KHg2RuBr8 in P-1
functional: r²SCAN+rVV10 shifted to the HSE06 gap
n∞: 2.17
electronic contribution to the dielectric constant: 4.72
RI at 589 nm: 2.27
zero-frequency electronic birefringence Δn(0): 0.178
Δn(589 nm): 0.360
threshold energy for direct absorption of 1 per micrometer: 1.86 eV

Chevrel-phase TlMo6S8
functional: r2SCAN meta-GGA
6s-projected electron count per Tl site in the occupied bands: 1.9
centre of gravity of the occupied Tl 6s states with respect to the Fermi energy: -4.48 eV
6p-projected electron count per Tl site in the occupied bands: 1.0
4d-projected electron count per Mo site in the occupied bands: 5.1
centre of gravity of the occupied Mo 4d states with respect to the Fermi energy: -2.69 eV
3p-projected electron count per S site in the occupied bands: 4.4